Relaxed structures from a DFT study of the aqueous cleavage of the Si-N bond of Si(NHSiH3)(NH2)2-NH2 (a cluster model of silicon nitride) by H2F3⁻; 3 further explicit waters

They can include metastable forms and fragments. Learned potentials proposed many of the starting structures.

The reactants' complex (3 F, 18 H, 4 N, 3 O and 2 Si atoms, charge -1, singlet), relaxed in B3LYP-D4 in a continuum of water:
30
pbc="F F F"
N -2.616 0.451 -0.25
Si -1.063 0.972 -0.694
N -1.196 2.502 -1.404
N -0.011 0.042 -1.664
Si 0.243 0.115 -3.372
N -0.206 0.965 0.927
F -0.154 -1.528 1.921
F 2.485 1.626 0.517
F 3.452 -0.432 0.792
O 1.456 -2.076 -0.139
O 2.179 -1.087 3.167
O -2.727 -1.911 1.756
H -2.741 -0.324 0.407
H -3.367 0.473 -0.937
H -0.413 2.965 -1.857
H -1.922 3.16 -1.13
H 0.499 -0.719 -1.189
H 0.939 1.362 -3.79
H 1.082 -1.047 -3.756
H -1.036 0.062 -4.128
H -0.184 -0.001 1.36
H -0.66 1.585 1.607
H 0.784 1.273 0.833
H 2.966 0.649 0.638
H 0.829 -1.97 0.616
H 2.231 -1.538 0.131
H 1.29 -1.274 2.783
H 2.718 -0.86 2.381
H -1.746 -1.793 1.87
H -3.111 -1.641 2.603

The products' complex (3 F, 18 H, 4 N, 3 O and 2 Si atoms, charge -1, singlet), relaxed in B3LYP-D4 in a continuum of water:
30
pbc="F F F"
N 0.781 -1.871 1.792
Si 1.108 -1.405 0.18
N -0.828 -1.358 -0.18
N 1.277 0.217 -0.432
Si 2.775 0.991 -0.831
N -0.69 1.041 -3.064
F 1.18 -2.599 -0.968
F -2.142 0.572 1.336
F 2.8 -1.517 0.416
O -2.153 -1.352 3.106
O -2.412 1.907 -0.975
O 0.132 1.766 1.934
H -0.757 1.359 1.768
H 1.531 -1.923 2.475
H -1.03 -1.186 -1.168
H -1.334 -0.631 0.367
H 0.459 0.649 -0.862
H 2.428 2.287 -1.473
H 3.6 1.28 0.369
H 3.617 0.226 -1.788
H -0.387 0.067 -3.129
H -1.264 -2.257 0.044
H -0.135 -1.803 2.232
H 0.148 1.615 -3.187
H -2.174 -0.588 2.469
H -1.884 -0.964 3.951
H -1.278 1.216 -3.882
H -1.762 1.538 -1.626
H 0.688 1.322 1.266
H -2.292 1.4 -0.138

An intermediate (3 F, 18 H, 4 N, 3 O and 2 Si atoms, charge -1, singlet), relaxed in B3LYP-D4 in a continuum of water:
30
pbc="F F F"
N -2.193 1.017 0.907
Si -0.476 0.67 0.937
N 0.362 0.064 2.36
N 0.441 0.824 -0.531
Si 1.276 2.231 -1.057
N -0.915 -1.224 0.458
F 0.664 -1.458 -2.65
F -0.098 2.307 1.353
F -1.611 -1.441 -2.445
O 1.717 -2.623 -0.387
O 2.842 -0.722 1.335
O -2.851 0.962 -1.886
H -2.478 1.897 1.334
H -2.851 0.289 1.181
H 0.523 0.751 3.096
H 0.033 -0.8 2.788
H 0.522 0.031 -1.166
H 0.396 3.409 -1.288
H 1.914 1.898 -2.361
H 2.36 2.676 -0.14
H -1.394 -1.295 -0.45
H -1.518 -1.681 1.148
H -0.466 -1.454 -2.571
H 1.983 -0.42 1.754
H 2.171 -1.933 0.147
H 1.433 -2.182 -1.215
H 3.329 -1.163 2.047
H -0.069 -1.805 0.37
H -2.633 1.05 -0.923
H -2.413 0.125 -2.146

An intermediate (3 F, 18 H, 4 N, 3 O and 2 Si atoms, charge -1, singlet), relaxed in B3LYP-D4 in a continuum of water:
30
pbc="F F F"
N -0.682 1.173 -0.295
Si -0.672 -0.652 0.503
N -1.714 -0.056 1.779
N -1.301 -1.302 -0.986
Si -1.61 -2.964 -1.319
N 1.073 -0.517 0.675
F -0.642 -2.238 1.197
F 0.763 3.132 1.313
F 2.543 2.829 -0.094
O 1.579 1.541 -2.321
O 2.233 -1.134 -1.759
O -0.002 1.56 3.411
H -1.616 1.459 -0.603
H -0.348 1.897 0.36
H -2.188 -0.766 2.334
H -2.374 0.69 1.564
H -1.486 -0.669 -1.761
H -0.402 -3.828 -1.239
H -2.643 -3.573 -0.439
H -2.119 -3.042 -2.717
H 1.796 -0.992 -0.865
H 1.477 0.41 0.797
H -0.062 1.241 -1.117
H 1.484 -1.142 1.367
H 1.851 0.602 -2.212
H 1.982 2.005 -1.556
H 1.642 -1.739 -2.232
H 1.697 2.977 0.593
H 0.339 2.155 2.709
H -0.597 0.944 2.912
